* (110)-oriented RhPtCu4 surface in P4/mmm, slab thickness = 7.7 Å: LDA (VWN) (remark: doubtful: it includes the strain energy of another functional's geometry) γ_surf 2.3 J m⁻²
* SnZnS2 in Cm, sheet, 1 layer: PET-OMAD-S+D3(BJ) (machine-learned potential) enthalpy of formation -0.4 eV/atom
* (110)-oriented Nb3Au2 surface in I4/mmm, slab thickness = 9.5 Å: DFT-PBEsol vacuum work function 4.7 eV
* Y9Sn3PTe5 in C2, close pair: DFT-HSE06 average DOS within approximately ±0.4 eV of the Fermi level 0.227 states/eV per atom
* (100)-oriented MnGe4Se5 surface in I4, slab thickness = 8.7 Å: DFT (LDA) max. atomic spin moment m_s 4.105 μ_B
* ZrTaC2 in P3m1, neutral Zr-site vacancy (site 3 of 3), simulation box of 36 atoms: DFT-HSE06 average DOS within approximately ±0.4 eV of the Fermi level 0.196 states/eV per atom
* NdP in Fm-3m: HSEsol computed E_gap 0.0 eV
* W2TiVO8 in Imm2, neutral O interstitial, 36-atom cell, from the pure elements: optB88-vdW (remark: doubtful: it includes the strain energy of another functional's geometry) formation enthalpy 0.0 eV
* Ba3MgO in Pm-3m: HSEsol average DOS within approximately ±0.4 eV of the Fermi level 0.758 states/eV per atom
* MnPd3Pt2 in C2: DFT-HSE06 (remark: not the ground state) enthalpy of formation -0.4 eV/atom
* Zr6GaBi in Pm-3: DFT-PBEsol average DOS within approximately ±0.4 eV of the Fermi level 1.213 states/eV per atom
* (010)-oriented BiTaO4 surface in Cm, slab thickness = 7.9 Å: DFT-HSE06 conduction band minimum below the vacuum level 2.9 eV